Computed values

Calculations on Y2Al25N27 (Imm2) with DFT (r2SCAN) yield a formation energy of -1.54 eV per atom.

Calculations on Li2CdSiS4 (Pmn21) with DFT (r2SCAN) yield a formation energy of -1.14 eV per atom.

With DFT (r2SCAN), we obtain for Zr6Sn2C (Fm-3m) a formation energy of -0.53 eV per atom.

With DFT (r2SCAN), we obtain for ScIn2(BO3)3 (C2/c) a formation energy of -2.62 eV per atom.

With DFT (r2SCAN), we obtain for Ba2RhPdB2N2 (P-4m2) a formation energy of -0.86 eV per atom.

With DFT (r2SCAN), we obtain for Mo3Ge2Si4 (Immm) a formation energy of -0.33 eV per atom.

With DFT (r2SCAN), we obtain for Na2ThP2 (P-3m1) a formation energy of -1.05 eV per atom.

With DFT (r2SCAN), we obtain for Mg3Mn2Ti5N10 (P2_1/m) a formation energy of -1.43 eV per atom.

Calculations on Mg2FeRu(P2O7)2 (P-1) with r2SCAN+rVV10 yield a formation energy of -2.32 eV per atom.

Calculations on RuPtZn6 (Fm-3m) with DFT (r2SCAN) yield a formation energy of -0.27 eV per atom.

Experimentally, Rb2Si4O9 (phase not stated) has a formation enthalpy of -1030 kcal/mol (298 K). Calculations on Rb2Si4O9 (P-62m) with r2SCAN+rVV10 yield a formation energy of -2.78 eV per atom.

With LAK, we obtain for Mg10Zn11Al2Si21P44 (C2) a formation energy of -0.49 eV per atom.

With DFT (r2SCAN), we obtain for KIrS2 (P-3m1) a formation energy of -0.87 eV per atom.

With r2SCAN+U, we obtain for Ag12Mo4O17 (R-3m) a formation energy of -1.04 eV per atom.

Calculations on Sr23CePoTe7O48 (P-1) with r2SCANh yield a formation energy of -2.55 eV per atom.

With DFT (r2SCAN), we obtain for CsSiTe2 (I-42m) a formation energy of -0.65 eV per atom.

Calculations on Sc2HfZr6N9 (P-31m) with DFT (r2SCAN) yield a formation energy of -2.01 eV per atom.

With DFT (r2SCAN), we obtain for In16Sn16O55Se (P-43m) a formation energy of -1.73 eV per atom.

Calculations on Ca47Sc2Al17 (P1) with DFT (r2SCAN) yield a formation energy of -0.15 eV per atom.

Calculations on Ta4Rh9Pt7 (P4/mmm) with DFT (PBEsol) yield a formation energy of -0.56 eV per atom.

Calculations on Pd7S2 (P-4m2) (spin polarization neglected) with DFT (r2SCAN) yield a formation energy of -0.15 eV per atom.

Calculations on YAc2V2N6 (I4/mmm) with DFT (r2SCAN) yield a formation energy of -1.47 eV per atom.

Calculations on KScHf3N5 (R3m) with DFT (r2SCAN) yield a formation energy of -1.79 eV per atom.

Calculations on LiTa3Si6N12 (P6_3/mcm) with DFT (r2SCAN) yield a formation energy of -1.20 eV per atom.

With DFT (r2SCAN), we obtain for Ga3P6N13 (R3m) a formation energy of -0.54 eV per atom.

Calculations on Lu3MgAs3Te (P-3m1) with r2SCAN+rVV10 yield a formation energy of -1.37 eV per atom.

Calculations on Pd4VMo7N6 (P-6m2) with DFT (r2SCAN) yield a formation energy of -0.46 eV per atom.

With DFT (r2SCAN), we obtain for Pd4Ga3Sb (P2_1) a formation energy of -0.50 eV per atom.

As measured, Cu2Te (phase not stated) has a formation enthalpy of -41.8 kJ/mol (298.15 K). With DFT-LDA, we obtain for Cu2Te (C2/m) a formation energy of -0.02 eV per atom.

Calculations on Be13C5N2 (Cm) with DFT (r2SCAN) yield a formation energy of -0.47 eV per atom.

Experimentally, CoSb2 (P21/c) has a formation enthalpy of -13 kcal/mol, or -0.188 eV/atom (single crystal, 298 K). Calculations on cobalt diantimonide (P2_12_12) with DFT (r2SCAN) yield a formation energy of -0.08 eV per atom.

Calculations on Sc4Ta3C7 (R-3m) with DFT (PBEsol) yield a formation energy of -0.68 eV per atom.